DFT results

Crystal & Case & Theory & Remark & Transition level above valence band of amorphous HfO2 (+2/+1) [eV] \\
\hline
oxygen-vacancy–nitrogen complex near the amorphous HfO2/amorphous SiO2 interface (model no. 2) & 0.3 Å from interface 1 on the amorphous HfO2 side & r²SCAN & one site in one model; a metastable level in HSE06; the glass itself may hold the carrier; the same calculation in HSE06 missed its lab check & 0.35 \\
missing O atom with H added, near the boundary of amorphous HfO2 on amorphous Al2O3 & 0.9 Å from interface 1 on the amorphous Al2O3 side & r²SCAN & one site in one model; a metastable level in HSE06; the glass itself may hold the carrier; the passivant doesn't stay bonded at the defect; includes a wider rearrangement of the stack; its depth differs with its charge; the same calculation in HSE06 missed its lab check & 0.18 \\